monoclinic ZrO2 (P21/c), Ta on Zr's site next to interstitial H, in its lowest form at each charge
functional: DFT (r2SCAN)
remark: not checked against measurements
relaxation volume (charge 0): -3.1 Å³
slope of the formation energy with tensile biaxial strain in the (001) plane (charge 0): 3 meV/%
slope of the formation energy with tensile strain under uniaxial stress along [100] (charge 0): 5 meV/%

gaseous SiF3(OSiMe3), name: trifluoro(trimethylsiloxy)silane
functional: G0W0@ωB97X-D3(BJ)//ωB97X-D3(BJ)
binding energy of occupied level 7 (counted from the highest, with levels of like energy grouped): 15.0 eV
binding energy of occupied level 8 (counted from the highest, with levels of like energy grouped): 15.0 eV
binding energy of occupied level 9 (counted from the highest, with levels of like energy grouped): 15.3 eV
binding energy of occupied level 10 (counted from the highest, with levels of like energy grouped): 15.5 eV
binding energy of occupied level 11 (counted from the highest, with levels of like energy grouped): 16.1 eV
binding energy of occupied level 12 (counted from the highest, with levels of like energy grouped): 16.8 eV

amorphous GaZnO_x (Ga/Zn = 1/1), O atom (bonded to 2 Ga and 1 Zn; to 1 Ga and 2 Zn without the defect; 3.74 Å from the defect) at interstitial H (charge -1; as a hydroxyl; nearest metals Zn at 2.4 Å, Ga at 2.5 Å, Ga at 2.6 Å, Zn at 2.7 Å and Ga at 3.0 Å)
functional: DFT (r2SCAN)
remark: not checked against measurements; a learned potential made the glass; metals trap two of the electrons; includes a lasting rearrangement of the glass; without the cell's charged background, about 0.2 eV higher per unit of positive charge; with the core hole its sign may differ
initial-state O 1s binding-energy shift (relative to its element's mean in the defect-free film): -0.47 eV
initial-state O 1s binding-energy shift (relative to the same atom without the defect): -0.29 eV

amorphous phase of In-Ga-Zn-O with 1:3:2 cation stoichiometry, Zn atom (bonded to 4 O; 2.38 Å from the defect) at interstitial H (charge -1; as a hydroxyl; nearest metals Zn at 2.4 Å, Zn at 2.4 Å, Zn at 2.4 Å, Ga at 2.6 Å and In at 2.7 Å)
functional: LAK on r2SCAN geometries
remark: such values missed their lab check; a learned potential made the glass; metals trap two of the electrons, and in HSE06 such forms are almost never as stable as charge +1; includes a lasting rearrangement of the glass
quadrupole coupling C_Q of ⁶⁷Zn: -25.3 MHz

alpha-quartz SiO2 (P3221), Zr on Si's site next to interstitial Na, charge 0, spin 1/2, about C1 symmetry, nucleus: Na with 6 O at 2.14 to 2.47 Å, part of the defect, 3.16 Å from the atom with the most spin
functional: hybrid DFT (HSE06)
remark: this charge is never the stable one; the isotropic part lacks core polarization
principal ²³Na hyperfine value (smallest in size): 9.35 MHz
principal ²³Na hyperfine value (middle in size): 9.61 MHz
principal ²³Na hyperfine value (largest in size): 11.2 MHz

reaction Ni(acac)2* → Ni(CH3C(O)CHC(CH2)O)(acac)* + H* on Ni/Si-terminated NiSi(111) precovered with 3.9 I per nm², 1.54 nm² cell, acac: acetylacetonate
functional: optB88-vdW//rev-vdW-DF2
remark: the same calculation in rev-vdW-DF2 missed its lab check on clean surfaces' barriers
activation barrier from the adsorbed reactant: 1.56 eV
energy of the transition state relative to the gas-phase reactant: -0.66 eV

bimolecular gas-phase exchange TaBr5 + TiCl4 → TaBr4Cl + TiBrCl3
functional: ωB97X-D3(BJ)
Ta-Cl distance (new bond in the first product): 2.31 Å
Ta-Cl Mayer bond order (new bond in the first product): 1.17
Hirshfeld charge on the Ta in the first product: 0.50 e
Ti-Br distance (new bond in the second product): 2.30 Å
Ti-Br Mayer bond order (new bond in the second product): 1.21
Hirshfeld charge on the Ti in the second product: 0.39 e

amorphous In-Zn oxide (In:Zn = 2:1), O atom (bonded to 2 In and 2 Zn; 3.59 Å from the defect) at an O vacancy (charge +2; the missing O was bonded to 2 In and 1 Zn; nearest metals In at 2.1 Å, Zn at 2.4 Å, In at 3.0 Å, Zn at 3.0 Å and In at 3.2 Å)
functional: DFT (r2SCAN)
remark: such values missed their lab check; a learned potential made the glass; includes a lasting rearrangement of the glass
quadrupole coupling C_Q of ¹⁷O: 2.19 MHz
field-gradient asymmetry η: 0.18

β-Ga2O3 (C2/m), Hf on Ga's site next to Li on Ga's site, charge +1, spin 1, on the Ga site with 4 O at a mean 1.84 Å and the Ga site with 6 O at a mean 2.00 Å, about C1 symmetry, nucleus: Ga with 6 O at 1.93 to 2.06 Å, 2.01 Å from the atom with the most spin
functional: r2SCAN on HSE06 geometries
remark: the isotropic part lacks core polarization; in a test radical the isotropic part was over 25% off the all-electron value
isotropic ⁶⁹Ga hyperfine coupling a: -34.8 MHz
axial ⁶⁹Ga hyperfine coupling b (A∥ = a + 2b): -0.58 MHz

Al(CH3)3 adsorbed on (110)-oriented, Al/Ir-terminated IrAl after prior adsorption of 2.9 CH2CHCH2 per nm², periodic surface cell of 1.02 square nanometres
functional: rev-vdW-DF2
remark: a bond is so stretched that an adsorbate may be little more than its pieces; an adsorbed state may be short-lived; it may split as it lands
shortest bond from adsorbate Al to surface Ir: 2.48 Å
shortest bond from adsorbate Al to surface Al: 3.13 Å
shortest bond from adsorbate C to surface Ir: 2.19 Å
longest Al-C bond length within the adsorbate: 2.01 Å

amorphous In-Ga-Zn oxide (In:Ga:Zn = 3:2:1), O atom (bonded to 2 Ga and 1 Zn; 2.65 Å from the defect) at an O vacancy holding one H (charge -1; as H on metal; the missing O was bonded to 2 In, 1 Ga and 1 Zn; nearest metals Ga at 2.1 Å, In at 2.1 Å, Zn at 2.5 Å, In at 2.5 Å and In at 3.6 Å)
functional: DFT (r2SCAN)
remark: such values missed their lab check; a learned potential made the glass; metals trap two of the electrons, and in HSE06 such forms are almost never as stable as charge +1; includes a lasting rearrangement of the glass
quadrupole coupling C_Q of ¹⁷O: 3.29 MHz
field-gradient asymmetry η: 0.35

molybdenum monophosphide (P-6m2), isolated 3.02 nm thick (0001) slab, 19-atomic-layer slab, Mo termination on both surfaces, ordered O overlayer adsorbed on the upper one at a coverage of 5.5 atoms/nm², 300 K, current ∥ [11-20]
functional: RPBE on rescaled r2SCAN geometries
remark: not checked against measurements
ballistic conductance per width (Fermi level shifted by -0.2 eV): 20.3 G₀/nm
ballistic conductance per width (Fermi level shifted by -0.1 eV): 21.3 G₀/nm
ballistic conductance per width (Fermi level shifted by +0.1 eV): 20.1 G₀/nm
ballistic conductance per width (Fermi level shifted by +0.2 eV): 19.6 G₀/nm

amorphous InGaO_x (In/Ga = 3/1), O atom (bonded to 2 In and 2 Ga; 3.75 Å from the defect) at two interstitial H from a split H2 (charge 0; as one H on metal and a hydroxyl; the metals nearest to either H are In at 1.9 Å, In at 2.4 Å, Ga at 2.4 Å, In at 2.5 Å and In at 2.9 Å)
functional: DFT (r2SCAN)
remark: not checked against measurements; a learned potential made the glass; with the core hole its sign may differ
initial-state O 1s binding-energy shift (relative to its element's mean in the defect-free film): -0.09 eV
initial-state O 1s binding-energy shift (relative to the same atom without the defect): 0.12 eV

uncovered (0001) face of ruthenium, gain peak (mostly the symmetric C-H stretch of CH3 bonded to C) in the infrared difference spectrum (after less before, reacting groups only, field normal to the surface, 20 cm-1 line width) of the step AlMe2(OiPr) → AlMe(OiPr)* + Me*, slab model with a cell area of 1.0 nm²
functional: r2SCAN+rVV10
remark: such values missed their lab check in r2SCAN+rVV10; the product may have lower forms
harmonic wavenumber: 3020 cm-1

reaction in water in which H2O2, acting with HF, oxidizes the Ge–Si bond of GeH3-SiH3 (a molecular model of SiGe), +3 explicit H2O, [preassociated etchant] = 1 M, stepwise oxidation
functional: r2SCAN-D4/SMD//B3LYP-D4
remark: this method missed its lab check; no saddle was found, so a constrained structure stands in for it; in ωB97M-V/SMD it lies below a neighboring minimum, so is no barrier from that side
Gibbs energy of the first transition state relative to the separated reactants (Si-O forms, 25 °C): 94.1 kJ/mol

atomic H adsorbed on Si-terminated PtSi(011) (axes b < a < c) precovered with 17.7 Pt per nm², 1.58 nm² cell
functional: optB88-vdW//rev-vdW-DF2
remark: the same calculation in rev-vdW-DF2 missed its lab check on clean surfaces
formation energy (against H2(g)): -0.37 eV
change in adsorption energy from the clean surface (positive if weaker): 0.27 eV

β-Si3N4(0001) with 6.0 NH2 and 6.0 NH per nm², reaction Ga-N-H* + TiCl4 → Ga-N-TiCl3* + HCl (next cycle's ligand exchange; following N-H* + GaMe3 → N-GaMe2* + CH4 and then N-GaMe2* + NH3 → N-GaMe(NH2)* + CH4 and then N-GaMe(NH2)* + NH3 → N-Ga(NH2)2* + CH4; the grafted Ga is bonded to one N and one NH2 of the surface), 1.50 nm² cell
functional: r2SCAN+rVV10
remark: not checked against measurements
adsorption energy before reaction (negative if bound): -2.08 eV
reaction energy (from the separated reactants to the separated products): -0.14 eV
reaction energy (from the separated reactants to the separated products, at the best site found): -0.75 eV
reaction energy (from the separated reactants to the adsorbed products, before desorption): -1.24 eV
desorption energy of the gaseous product: 1.10 eV

amorphous InGaO_x (In/Ga = 1/2), Ga atom (bonded to 4 O at 1.80 to 1.93 Å), undefected host, quenched structure no. 4
functional: HSE06 on r2SCAN geometries
remark: such values missed their lab check; a learned potential made the glass
quadrupole coupling C_Q of ⁷¹Ga: -24.3 MHz

diamond (carbon), divacancy (V_{C}–V_{C}), overall spin moment 1 μB when the defect charge is +1, 2 μB when it is 0
functional: DFT (r2SCAN)
remark: the spin is unsure; a real capture probably passes through an excited state; such barriers missed their lab check, and real ones can be far lower
Marcus capture barrier (hole capture at charge 0): 0.61 eV

Zn3MgSe4 (P-43m), La-on-Mg substitution, atomically ordered alloy
functional: DD-RSH-CAM + a hydrogenic model with r2SCAN's band mass
remark: less sure for a partly filled d or f shell; this method missed its lab check
transition level above valence band (+1/0): 3.34 eV
transition level below conduction band (+1/0): 0.03 eV

aqueous-phase Si–O bond cleavage of Si(NH2)3–OSiH3 (silicon oxynitride cluster) by F⁻ in the presence of NH4⁺, associative mechanism, 3 additional explicit waters, preformed etchant complex at 1 mol/L
functional: ωB97M-V/SMD//B3LYP-D4
remark: this method missed its lab check
Gibbs energy of the reactant complex relative to the separated reactants (25 °C): 33.6 kJ/mol
Gibbs energy of the first transition state relative to the separated reactants (Si-O forms and H transfer, 25 °C): 55.2 kJ/mol
Gibbs energy of the first intermediate relative to the separated reactants (adduct, 25 °C): -2.6 kJ/mol
Gibbs energy of the second transition state relative to the separated reactants (H transfer, 25 °C): 12.3 kJ/mol
Gibbs energy of the second intermediate relative to the separated reactants (adduct, 25 °C): -19.5 kJ/mol
Gibbs energy of the third transition state relative to the separated reactants (Si-F forms, 25 °C): 22.0 kJ/mol

single sulfur adatom on a bare AlN(10-10) surface
functional: transition-state theory on PBEsol with r2SCAN+rVV10's prefactor
remark: the same calculation in r2SCAN+rVV10 missed its lab check on barriers; assumes that the spin changes freely along the path
rate per path of hopping in the second easiest direction (25 °C): 7.4e-19 s⁻¹
rate per path of hopping in the second easiest direction (100 °C): 1.7e-12 s⁻¹
rate per path of hopping in the second easiest direction (250 °C): 2.9e-05 s⁻¹
rate per path of hopping in the second easiest direction (400 °C): 0.30 s⁻¹

rhenium (P63/mmc), under uniaxial tension along [2-1-10], all other stress components relaxed
functional: DFT (r2SCAN)
remark: in r2SCAN the structure is unstable, or nearly so, even before it's strained; the structure may change to another form before the highest stress
strain energy (at 15.6% tensile strain): 211.3 meV/atom
strain energy (at 16.2% tensile strain): 221.7 meV/atom
strain energy (at 17.5% tensile strain): 241.2 meV/atom

ferroelectric orthorhombic hafnium dioxide, C–Si defect pair (C_{O}–Si_{Hf}), charge -2, at a 4-fold site of O, C1 symmetry, local vibrational mode: the highest of 2, mainly a stretch of Si-C
functional: DFT (r2SCAN)
share of the mode's kinetic energy (on the defect's C): 0.76
share of the mode's kinetic energy (on the defect's Si): 0.11